Simulation summary

When NH₂ on CO-precovered Mo(110) (7.1 CO/nm²) (1.12 nm² cell) is calculated with r2SCAN+rVV10//rev-vdW-DF2 (remark: the same calculation in rev-vdW-DF2 missed its lab check on clean surfaces), the E_form using NH₃ gas and H₂ gas as references is -1.36 eV and the adsorption energy penalty vs. the clean surface (positive = weaker binding) is -0.06 eV.
When the gas-phase dissociative ionization e⁻ + Ge(OH)(Me-amd) → Ge(Me-amd)⁺ + OH + 2 e⁻ (Me-amd: N,N'-dimethylacetamidinato) is calculated with ωB97M-V//ωB97X-D3(BJ) (remark: not checked against measurements), the 0 K thermochemical threshold energy is 9.77 eV.
When surface-bound AlClI on aluminum-terminated θ-CuAl₂(001) is calculated with rev-vdW-DF2, the nearest-neighbor distance from adsorbate Al to surface Al is 2.58 Å, the minimum adsorbate–surface I–Al distance is 2.82 Å, the r(Al–Cl) within the adsorbate is 2.14 Å and the r(Al–I) within the adsorbate is 2.70 Å.
When an O atom (bonded to 2 Ga and 2 Zn; to 2 Ga and 1 Zn without the defect; 3.02 Å from the defect) at interstitial H (charge -1; as a hydroxyl; nearest metals Ga at 2.4 Å, Zn at 2.4 Å, Zn at 2.6 Å, Zn at 2.7 Å and Zn at 2.9 Å) in amorphous oxide with a metal composition of In:Ga:Zn = 2:1:2 is calculated with DFT-r2SCAN (remark: such values missed their lab check; a learned potential made the glass; metals trap two of the electrons, and in HSE06 such forms are almost never as stable as charge +1; includes a lasting rearrangement of the glass), the oxygen-17 quadrupolar coupling C_Q is 3.98 MHz and the electric field gradient asymmetry parameter is 0.44.
We ran r2SCAN+rVV10 on the reaction [C4H8O3P]H* + RuO4 → [C4H8O3P]ORuO2(OH)* at a full inhibitor layer of butylphosphonic acid (bound by BuPO3H2 → PC4H10O3* + ½ H2; 5.7 per nm²) on bare Ru(0001) surface (1.57 nm² cell) (remark: not checked against measurements; the adsorbed precursor is ionized, so this holds only at about one per cell; the reference layer relaxed to a lower form) and found that its activation energy Ea referenced to the adsorbed state is 1.38 eV.
When the nitrogen–gallium complex (N(O)–Ga(Zn)) in InGaZnO₄ in P2/m (Ga and Zn ordered in rows, charge +1, spin 1/2, on the O site with 2 Ga and 2 Zn at a mean 2.03 Å, about Cs symmetry, nucleus: Ga with 4 O at 1.87 to 2.17 Å and 1 N at 1.96 Å, 1.96 Å from the atom with the most spin, mean of 2 alike) is calculated with PBEsol on HSE06 geometries (remark: the isotropic part lacks core polarization), the Fermi contact term for ⁶⁹Ga is -95.8 MHz and the ⁶⁹Ga anisotropic hyperfine parameter b (A∥ = a + 2b) is -0.93 MHz.
When an O atom (bonded to 3 Ga; 2.65 Å from the defect) at an O vacancy holding one H (charge -1; as H on metal; the missing O was bonded to 3 Ga; nearest metals Ga at 1.7 Å, Ga at 1.9 Å, Ga at 2.2 Å, Ga at 2.7 Å and Ga at 3.2 Å) in Ga₂O₃ in the amorphous phase is calculated with HSE06 on r2SCAN geometries (remark: such values missed their lab check; a learned potential made the glass; metals trap two of the electrons, and in HSE06 such forms are almost never as stable as charge +1), the oxygen-17 quadrupolar coupling C_Q is 5.47 MHz.
We ran PBE0-D3(BJ)/SMD//B3LYP-D4 with 12 explicit outer waters on the reaction [Cu(NH₂OH)(H₂O)₃]⁺ ⇌ [Cu(NH₂OH)(OH)] + 2 H₂O + H⁺ in aqueous solution (ligand, in any protonation state: hydroxylamine) (remark: the same calculation in ωB97M-V/SMD missed its lab check; the method's mean absolute error on like measurements is 2.2 log units) and found that its negative base-10 logarithm of the acid dissociation constant at 25 °C is 6.6.
We ran DFT-r2SCAN on an O atom (bonded to 2 In and 1 Zn at 1.90 to 2.07 Å) in amorphous oxide with a metal composition of In:Ga:Zn = 1:1:4 (defect-free, quenched sample 2) (remark: such values missed their lab check; a learned potential made the glass) and found that its oxygen-17 quadrupolar coupling C_Q is 4.51 MHz and its electric field gradient asymmetry parameter is 0.29.
We ran transition-state theory on optB88-vdW//r2SCAN+rVV10 on the reaction O-H* + Ru(EtCp)2 → O-Ru(EtCp)* + EtCpH (Ru(EtCp)2 = bis(ethylcyclopentadienyl)ruthenium) at a full inhibitor layer of 2,2,6,6-tetramethyl-3,5-heptanedione (enol) (bound by Hthd + OH* → C11H19O2* + H2O; 1.4 per nm²), less one molecule per cell, on amorphous SiO₂ with 4.1 OH/nm² (1.45 nm² cell, gas at 10 Pa) (remark: not checked against measurements; one patch of a glass that a learned potential made; the slab has a lower form; with estimated vibrations) and found that its Arrhenius activation energy of the reaction from the adsorbed state at 250 °C is 1.42 eV, its log10 of the first-order rate constant for reaction of the adsorbed species, in s⁻¹, at 250 °C is -0.4, its log kb (base 10, backward reaction, s⁻¹) at 250 °C is 4.2, its activation energy from the local Arrhenius slope for gaseous product desorption at 250 °C is 2.16 eV, its log10 of the first-order rate constant for desorption of the gaseous product in s⁻¹ at 250 °C is -5.3 and its log10(r_fwd / s⁻¹) per site at 250 °C, reverse reaction neglected is -2.4.
When the oxidation of the Ge–H bond in the germanium cluster model GeH(GeH₃)₂-H by ClO⁻ in water (3 further explicit waters, etchant at 1 mol/L, one-step oxidation) is calculated with ωB97M-V/SMD//B3LYP-D4 (remark: this method missed its lab check; B3LYP-D4 and ωB97M-V disagree, so the saddle may be misplaced; ωB97M-V's barriers for Ge and SiGe are far above those from measured etch rates), the gas-phase electronic contribution to ΔG‡ at 25 °C is 63.9 kJ mol⁻¹, the continuum solvation contribution to the Gibbs energy of activation at 25 °C is 2.3 kJ mol⁻¹, the zero-point energy contribution to the Gibbs free energy of activation at 25 °C is 3.8 kJ mol⁻¹, the thermal enthalpy correction to ΔG‡ (excluding ZPE) at 25 °C is -2.1 kJ mol⁻¹ and the entropy term (-TΔS) of the free energy barrier at 25 °C is 60.9 kJ mol⁻¹.
We ran r2SCAN + Boltzmann transport with a constant mean free path on CrB-type YSi in Cmcm (r2SCAN structure, axes c < a < b) (remark: this method missed its lab check; so anisotropic that a polycrystal's value can lie far from the mean) and found that its normal Hall coefficient at 295 K (low field along a, negative for n-type conduction) is 0.291 ×10⁻¹⁰ m³/C, its ordinary RH at 295 K (H ∥ b, low-field limit, negative if electron-like) is 2.45 ×10⁻¹⁰ m³/C, its ordinary weak-field Hall coefficient at 295 K with the field along the c axis (negative for electron-like carriers) is 0.921 ×10⁻¹⁰ m³/C and its ordinary RH at 295 K (low-field limit, directional average, negative if electron-like) is 1.22 ×10⁻¹⁰ m³/C.
We ran ωB97M-V//ωB97X-D3(BJ) on the gas-phase dissociative ionization e⁻ + Nb(NtBu)Cl2 → Nb(NtBu)Cl⁺ + Cl + 2 e⁻ (remark: not checked against measurements) and found that its 0 K thermochemical threshold energy is 11.78 eV.
We ran DFT-PBEsol on LiAu₃ in Pm-3m (r2SCAN structure) and found that its mean Fermi velocity vF is 10.0 ×10⁵ m/s.
We ran r2SCAN ΔSCF on an In atom (with a share of the trapped electrons; neighbours O at 2.18, 2.22, 2.34, 2.35 and 2.51 Å; nearest metal Ga at 3.11 Å; 2.2 Å from the defect) at an O vacancy holding one H (charge -1; as H on metal; the missing O was bonded to 1 In and 2 Ga; nearest metals Ga at 1.9 Å, Ga at 2.0 Å, In at 2.2 Å, In at 3.1 Å and Ga at 3.2 Å) in a-In-Ga-O (cation ratio In:Ga = 1:1) (remark: not checked against measurements; a learned potential made the glass; it may ionize in a larger cell; metals trap two of the electrons, and in HSE06 such forms are almost never as stable as charge +1; without the cell's charged background, about 0.2 eV higher per unit of positive charge) and found that its In 3d core-level shift (CLS) from the mean In binding energy in the pristine film is -0.83 eV.
When the reaction H* + H* → H2(g) (recombinative desorption) at two neighbouring rebonded atoms at a step's foot (Ge-H and Ge-H) on Si(001)-(2×1):H with rebonded SB steps (4.73 nm² cell) is calculated with transition-state theory on r2SCAN+rVV10 (remark: this method missed its lab check on barriers), the log10 of the rate constant in s⁻¹ at 400 °C is 2.0, the log10 of the rate constant in s⁻¹ at 600 °C is 4.9, the log10 of the rate constant in s⁻¹ at 800 °C is 6.7 and the log10 of the rate constant in s⁻¹ at 1000 °C is 8.0.
When Te substituting for Rh at an intrinsic stacking fault (ISF) on (111) in Rh in Fm-3m is calculated with DFT-r2SCAN, the QTAIM charge of Te in the site adjacent to the fault plane is 0.45 e, the d_min(Te–X) at the site nearest the fault plane, X = any neighboring atom is 2.727 Å, the QTAIM charge of Te at a site remote from the fault is 0.44 e, the nearest-neighbor distance of Te far from the fault is 2.724 Å and the V_rel (far from the fault) is 6.1 Å³.
We ran transition-state theory on optB88-vdW//r2SCAN+rVV10 (no better than guessing on published processes) on the initial uptake of tetrakis(ethylmethylamido)hafnium after the inhibitor butylphosphonic acid (100 Pa; a layer with a one-molecule gap in each cell wherever it stays) on bare Cu(111) vs. a-SiO₂ (4.1 OH/nm²) (precursor at 10 Pa) (remark: r2SCAN+rVV10 missed its lab check on sticking probabilities; first steps on ideal surfaces, not a film's selectivity; one patch of a glass that a learned potential made; the limits are for a further step that takes 1 s or no time; the slab has a lower form; this approach missed its lab check on selectivity; uptake on Cu(111) is rough; uptake on SiO2 may be too high) and found that its log10 uptake-rate ratio, Cu(111) over SiO₂, at 150 °C (lower bound) is -40.7, its log10 uptake-rate ratio, Cu(111) over SiO₂, at 250 °C (lower bound) is -34.8, its log10 uptake-rate ratio, Cu(111) over SiO₂, at 350 °C (lower bound) is -30.7, its upper limit of the log10 uptake-rate ratio Cu(111)/SiO₂ at 150 °C is -18.4, its upper limit of the log10 uptake-rate ratio Cu(111)/SiO₂ at 250 °C is -16.7 and its upper limit of the log10 uptake-rate ratio Cu(111)/SiO₂ at 350 °C is -15.5.
We ran DFT-HSE06 on molybdenum replacing strontium in cubic SrTiO₃ in Pm-3m (remark: less sure for a partly filled d or f shell; a charge may not be stable; the host's gap is unsure) and found that its (4+/3+) charge transition level above the VBM is 2.01 eV, its (4+/3+) charge transition level below the CBM is 1.32 eV, its (3+/2+) charge transition level above the VBM is 2.16 eV and its (3+/2+) charge transition level below the CBM is 1.18 eV.
When the reaction O-H* + Ru(EtCp)2 → O-Ru(EtCp)* + EtCpH (Ru(EtCp)2 = bis(ethylcyclopentadienyl)ruthenium) at a full inhibitor layer of trimethoxy(propyl)silane (bound by Si(nPr)(OMe)3 + H* → SiC5H13O2* + CH4O; 1.6 per nm²) on amorphous Ta₂O₅ with 4.7 OH/nm² (1.27 nm² cell) is calculated with rev-vdW-DF2//r2SCAN+rVV10 (remark: not checked against measurements; an unconfirmed saddle; one patch of a glass that a learned potential made; the slab has a lower form), the apparent barrier (transition state vs. separated reactants) is 0.96 eV, the activation energy Ea referenced to the adsorbed state is 1.81 eV and the transition-state energy difference between the inhibited and uninhibited surfaces (inhibited − uninhibited, each at its best site) is 0.69 eV.
When Nb lattice-matched in-plane to an Rh(111) substrate (3 monolayers) is calculated with r2SCAN+rVV10 (remark: the slab's magnetism may be an artefact), the work function Φ is 5.37 eV, the d_min(first layer–Rh_sub) is 2.74 Å, the Bader atomic charge averaged over the first layer is 0.37 e, the magnitude of the Hirshfeld spin population N↑ − N↓ per atom in the top layer is 0.00 μB and the surface-layer d-band centre with respect to the Fermi level is 0.87 eV.
When the dissociation of adsorbed MoO(NH₂)Cl₄ into adsorbed MoO(NH₂)Cl₃ and Cl on Mo/N-terminated β-Mo₂N(001) is calculated with harmonic transition-state theory on RPBE//rev-vdW-DF2, the log10 of the forward rate coefficient in s⁻¹ at 200 °C is 11.3, the log10 of the forward rate coefficient in s⁻¹ at 300 °C is 11.6, the log10 of the forward rate coefficient in s⁻¹ at 400 °C is 11.7 and the log10 of the reverse rate constant in s⁻¹ at 300 °C, per site at unit coverages is -15.5.
When the reaction Cu* + SiF4(g) → [1 Si in Cu's place, with 3 F adsorbed]* + CuF(g) at a top Cu atom (originally bonded to 1 O) on bare Cu2O(111) (1.24 nm² cell) is calculated with RPBE//r2SCAN+rVV10 (remark: not checked against measurements; a state may be metastable; another spin state is close in energy; its electronic state is in doubt; the new atom lies far from the old one's site), the conversion reaction energy is 2.02 eV.
We ran LAK on r2SCAN geometries on Hf-doped β-Ga₂O₃ (C2/m, 4.17% of Ga sites substituted, 1.6×10²¹ cm⁻³) (periodic array of neutral dopants, site beside 6 O, at the undoped r2SCAN lattice, site symmetry m, no spin-orbit coupling) (remark: not checked against measurements) and found that its VBM energy of the doped crystal relative to the pristine VBM, after alignment at the host cores is -0.067 eV, its Bloch spectral weight of the VB edge is 94 %, its hafnium character of the valence band edge is 0.0 %, its energy shift of the bottom of the conduction band on doping, with the cores of the host atoms lined up is 0.051 eV, its fraction of spectral weight preserved at the conduction band edge is 98 % and its atom-projected weight of Hf at the conduction band edge EC is 1.1 %.